Si DB (O_3 back-bonds) with added Br near the SiO₂/Si(110) interface, at a depth of 4.3 Å in amorphous SiO₂ from interface 2 / HISS (remark: one site in one model; the site was built around H, so may be tight; a lower structure may be missing; not checked against measurements) / E(products) − E(reactants) for passivation by atom exchange with molecular Br₂, with ε_F at silicon midgap -2.44 eV / ΔE_pass (from HBr, 1/2 H₂ released, E_F at Si midgap, negative if exothermic) -1.88 eV